Simulation summary

Task: estimate the HSE06 result for β-moly disilicide [P6222] (+2.4% (10-10) biaxial strain, out-of-plane dimension fixed).
Answer: calculated VBM–CBM gap 0.57 eV

Task: estimate the N12 result for Au3Hf2Mg [P4/mmm] (remark: without LO-TO splitting).
Answer: top zone-centre optical mode 233 1/cm

Task: estimate the optB88-vdW result for SnInAgTe3Se [P1] (remark: doubtful: it includes the strain energy of another functional's geometry).
Answer: energy relative to the composition-weighted average of AgInSnTe4 and AgInSnSe4 in their I-4 forms 4.869 meV atom⁻¹

Task: estimate the rMS-RPBEl result for ZnPtZr [Cmcm].
Answer: density of states within about 0.2 eV of the Fermi energy 0.517 states/eV per atom

Task: estimate the PET-OMat-S (machine-learned potential) result for B7N4As3 [I-4m2].
Answer: G_Hill 151.4 GPa, E_VRH 368.8 GPa, C11 401.2 GPa, C12 92.46 GPa, C13 140.8 GPa and C33 417.1 GPa

Task: estimate the PET-MAD-S 1.6 (machine-learned potential) result for Zn2GaPN4 [I-4].
Answer: C44 155.7 GPa, Voigt-Reuss-Hill Poisson ratio ν_VRH 0.261, polycrystalline longitudinal sound velocity 7.680 km s⁻¹, transverse acoustic velocity v_T in polycrystalline form 4.370 km s⁻¹ and Debye temperature from elastic constants 658.6 K

Task: estimate the PBEsol result for SrNaAs [F-43m] (with the lattice vectors of NaSrP) (remark: doubtful).
Answer: lowest optical phonon frequency at Γ (imaginary shown as negative) 165.1 1/cm

When unstrained AlN (wurtzite, P63mc) is measured, the band gap is 5.9 eV (300 K).
Task: estimate the TPSSh result for rock-salt aluminium nitride ([110]–[001] shear strain: +3.6%).
Answer: calculated VBM–CBM gap 5.25 eV